Calculated properties

According to DFT (r2SCAN), Sc3Au4Zn2Ga2 (space group P-3m1) has a DOS at E_F with SOC of 0.40 per eV per atom.

According to r2SCAN shifted to the HSE06 gap + SOC, Na4AgAt5 (space group R-3m) has a computed absorption onset relative to the band gap of 0.41 eV, a photon energy hν at the 10 per micron onset of direct absorption of 3.70 eV, an α_direct at λ = 589 nm of 0.094 per μm and an ideal solar cell efficiency for a 0.5 μm thick absorber with direct absorption only of 14.4 %.

At the DFT (r2SCAN) level, BaCuMnSe3 (space group Cmcm) shows a Se 4p orbital occupancy per atom of 5.1 and a band center ε_4p − E_F of occupied Se states of -2.80 eV.

According to DFT (r2SCAN), Nd2GdAuO6 (space group P-1) has an electron effective mass m_n* (density of states) of 2.4 m_0, a CB effective density of states at 300 K of 9.4e+19 per cm³, a splitting between the lowest CB and the next like-spin CB of 0.30 eV, an effective mass of holes of 2.1 m_0, a m_h* (DOS) of 2.5 m_0 and an effective density of states for holes at T = 300 K of 9.8e+19 per cm³.

At the DFT (r2SCAN) level, Cu2Au7 (space group P-31m) shows a modulus of rigidity (G) of 24.4 GPa, a tensile modulus of 69.6 GPa, a Poisson ratio of 0.42, a volumetric mass density of 17 g/cm³, a bulk modulus (K) of 153 GPa and an elastic anisotropy (universal index) of 1.3.

According to GW (G0W0 from r2SCAN), double perovskite barium indium niobate has a computed direct gap E_g^dir of 5.53 eV, a QP weight at the VBM of 0.75, a Z factor at the conduction band edge of 0.79, a computed band gap including spin-orbit coupling of 5.47 eV and a computed spin-orbit-corrected direct band-gap energy of 5.53 eV.

At the DFT (r2SCAN) level, BiMgTi(PO4)3 (space group R3c) shows a volume of 12 Å^3/atom.

According to DFT (r2SCAN), PtRhO4 (space group P2/m) has a ρλ along the worst axis of 37.5 ×10⁻¹⁶ Ω m² and a spin polarization of the current of -99 %.

According to r2SCAN+U, LiCrBO3 (space group P-1) has an average Li Bader charge of 0.90 e, an average Cr Bader charge of 1.47 e, an average B Bader charge of 2.42 e and an average O Bader charge of -1.60 e.

At the DFT (r2SCAN) level, Ca2Ag5Au4 (space group Fmmm) shows an optical absorption per unit volume of a small spherical particle in water between 400 and 700 nm of 36 μm²/μm³ and an optical absorption per unit volume of a small spherical particle in water between 700 and 1350 nm of 4.9 μm²/μm³.

According to r2SCAN+rVV10 shifted to the HSE06 gap, LaTe2 (space group Immm) has a refractive index n (λ → ∞) of 3.11, an optical dielectric constant of 9.66, an index of refraction at 589 nm of 3.27, a long-wavelength Δn of 0.507, a birefringence Δn at 589 nm of 0.467 and a photon energy hν at the 1 per micron onset of direct absorption of 0.99 eV.

At the DFT (r2SCAN) level, USiAsO (space group Pmmn) shows a DOS at E_F with SOC of 0.33 per eV per atom.

At the r2SCAN+rVV10 level, Tl2PaPu2S6 (space group C2/m) shows an electron effective mass m_e* along the b direction of 46 m_0.

According to DFT (r2SCAN), CeIrGe (space group Pnma) has an imaginary part of the dielectric constant due to interband transitions at 0.5 eV of 57, an imaginary part of the dielectric constant due to interband transitions at 0.75 eV of 45, an imaginary part of the dielectric constant due to interband transitions at 1 eV of 34, an imaginary part of the dielectric constant due to interband transitions at 1.25 eV of 30, an imaginary part of the dielectric constant due to interband transitions at 1.5 eV of 26 and an imaginary part of the dielectric constant due to interband transitions at 2 eV of 22.

According to r2SCAN+rVV10, Tl2H2S (space group C2/m) has a volume of 26 Å^3/atom.

According to DFT (r2SCAN), Sr3Ni4Zn2 (space group C2/m) has an imaginary part of the dielectric constant due to interband transitions at 3 eV of 8.2 and an imaginary part of the dielectric constant due to interband transitions at 5 eV of 2.5.

According to r2SCAN+rVV10, ordered BaTe0.5Se1.5 (space group Immm) has a DOS at E_F with SOC of 0.15 per eV per atom.

At the DFT (r2SCAN) level, RbGdO2 (space group R-3m) shows an O 2p orbital occupancy per atom of 5.0 and a normalized first moment of the occupied O 2p projected density of states about the VBM of -1.23 eV.

At the DFT (r2SCAN) level, LiY3Rh2 (space group P-3m1) shows an E_f of -0.6 eV/atom.

According to DFT (r2SCAN), TlBaIO6 (space group P-31c) has an electron effective mass m_n* (density of states) of 0.49 m_0, a CB effective density of states at 300 K of 8.7e+18 per cm³, an E_CB2 − E_CB1 of 0.53 eV, an effective mass of holes of 10 m_0, a m_h* (DOS) of 13 m_0 and an effective density of states for holes at T = 300 K of 1.2e+21 per cm³.

According to DFT (r2SCAN), SrPdGa2 (space group Cmcm) has an elastic tensor component C11 of 120 GPa, an elastic tensor component C12 of 35.0 GPa, an elastic tensor component C13 of 64.0 GPa, an elastic tensor component C22 of 73.6 GPa, an elastic tensor component C23 of 32.3 GPa and an elastic tensor component C33 of 83.7 GPa.

According to r2SCAN+rVV10, Ag3Br3F (space group Cmcm) has a spectral width of the indefinite-permittivity range of 1.59 eV and an average imaginary part of the interband relative permittivity (800–2500 nm) of 4.6.

At the hybrid DFT (HSE06) level, Na2TlMoF6 (space group P21/c) shows a computed direct gap E_g^dir of 3.30 eV.

According to DFT (r2SCAN), Sc6Rh2In (space group Immm) has a ρλ along the worst axis of 41.8 ×10⁻¹⁶ Ω m² and a spin polarization of the current of -4 %.